Computed values

Within PBEsol, AlBiFe2O6 in R3 is found to have a hole mass (harmonic mean over directions) of 1.672 m_e and a largest spin moment on one atom of 3.642 μB. Na2LaLuS4 in C2/m was studied in r2SCAN, where its hole mass (harmonic mean over directions) equals 0.701 m_e. Within PBEsol, Pb2TiSnO6 in Pmm2 is found to have a hole mass (harmonic mean over directions) of 0.557 m_e. Bi4PO4Cl in C2/m was studied in PBE+D3 (remark: doubtful: the gap is so narrow that the bands may be inverted), where its hole mass (harmonic mean over directions) equals 0.345 m_e. Within rev-vdW-DF2, moschelite (mercurous iodide) in I4/mmm (at 2 gigapascals) is found to have a hole mass (harmonic mean over directions) of 0.382 m_e. Within PBE, WMoS2Se2 in P-6m2 is found to have a hole mass (harmonic mean over directions) of 0.748 m_e. Within LDA, TiSiC2 in P3m1 ((0001) biaxial strain, ε = -2.4%) is found to have a hole mass (harmonic mean over directions) of 0.536 m_e, an energy relative to the unstrained cell of 13.48 meV/atom and a mean in-plane stress, positive in tension of -8.325 GPa. SiGe in R-3m ((0001) biaxial strain, ε = +0.75%) was studied in LAK, where its hole mass (harmonic mean over directions) equals 0.145 m_e. tetragonal barium titanate ((110) biaxial strain, ε = +2.4%) was studied in PBEsol (remark: doubtful), where its hole mass (harmonic mean over directions) equals 1.268 m_e. Within GLLB-SC, Zn2STe in R3m ((0001) biaxial strain, ε = +0.8%) is found to have a hole mass (harmonic mean over directions) of 0.253 m_e. ScGa2AlO6 in R3 was studied in PBE (remark: doubtful), where its hole mass (harmonic mean over directions) equals 2.226 m_e. A two-dimensional (2D) nanosheet of W2Se3Te (+1.5% in-plane uniaxial strain perpendicular to the shortest lattice vector) was studied in PBE (remark: doubtful: the k-points may have missed a band edge, or a crossing of bands), where its hole mass (harmonic mean over directions) equals 0.450 m_e. Within PBEsol, Mg4HfTiO8 in P2221 (remark: doubtful) is found to have a hole mass (harmonic mean over directions) of 1.358 m_e. Within r2SCAN, HfSiO4 in P-421m (at 10 GPa) is found to have a hole mass (harmonic mean over directions) of 2.075 m_e. InScO3 in P3m1 ((11-20) biaxial strain, ε = +1.2%) was studied in GLLB-SC (remark: doubtful), where its hole mass (harmonic mean over directions) equals 1.488 m_e. Ba3Sn2As4 in P21/c (+1.2% strain applied along the [001] axis) was studied in LDA, where its hole mass (harmonic mean over directions) equals 1.128 m_e, its energy relative to the unstrained cell equals 0.683 meV/atom and its uniaxial stress, positive in tension equals 0.599 GPa. Within PBE+D3, natrite (sodium carbonate) (+1% strain applied along the [001] axis) (remark: doubtful) is found to have a hole mass (harmonic mean over directions) of 2.977 m_e. CdZnS2 in P3m1 ((0001) biaxial strain, ε = +3%) was studied in PBEsol, where its hole mass (harmonic mean over directions) equals 0.347 m_e. SnSiO4 in C2 (at 2 gigapascals) was studied in PBEsol (remark: doubtful), where its hole mass (harmonic mean over directions) equals 5.239 m_e. lithium niobate in C2/m was studied in PBE, where its hole mass (harmonic mean over directions) equals 1.657 m_e. Within WC, Pb2HfZrO6 in P4/mmm (remark: doubtful) is found to have a hole mass (harmonic mean over directions) of 1.671 m_e. Within PBEsol, CaGe3Se2S2 in P4/mmm (in the CaSn3Se2S2 lattice) (remark: doubtful: the gap is so narrow that the bands may be inverted) is found to have a hole mass (harmonic mean over directions) of 0.090 m_e. MgZn3S2Se2 in P3m1 was studied in GLLB-SC, where its hole mass (harmonic mean over directions) equals 0.400 m_e. W4S3Se5 in Cm (ε_biax = +1.5% in the (100) plane, all other strains zero) was studied in LDA, where its hole mass (harmonic mean over directions) equals 0.690 m_e. Within WC, Ga5PAs4 in I-4 is found to have a hole mass (harmonic mean over directions) of 0.088 m_e, a shear modulus (Hill average) of 43.33 GPa, a Young's modulus (Hill average) of 108.8 GPa, an elastic constant C11 of 123.3 GPa and an elastic constant C12 of 44.88 GPa. Within mBJ, titanium orthosilicate in Cmmm is found to have a hole mass (harmonic mean over directions) of 1.865 m_e. Ba2TiSnO6 in P4/mmm ((001) biaxial strain, ε = -1%) was studied in PBE (remark: doubtful), where its hole mass (harmonic mean over directions) equals 1.323 m_e. BaCaTi2O6 in P4mm was studied in PW91 (remark: doubtful), where its hole mass (harmonic mean over directions) equals 1.288 m_e. Within PBE, Pb3HgSe4 in R-3m is found to have a hole mass (harmonic mean over directions) of 0.550 m_e. Sn2Pt2S7Se in P3m1 was studied in PBE+D3(BJ), where its hole mass (harmonic mean over directions) equals 1.263 m_e. LaLuAl2O6 in I-42m (ε_biax = +2% in the (001) plane, all other strains zero) was studied in PBEsol, where its hole mass (harmonic mean over directions) equals 1.082 m_e, its energy relative to the unstrained cell equals 10.21 meV/atom and its mean in-plane stress, positive in tension equals 7.966 GPa. Within LDA, HfGe2SiO8 in Imm2 (at 4 gigapascals) is found to have a hole mass (harmonic mean over directions) of 1.448 m_e.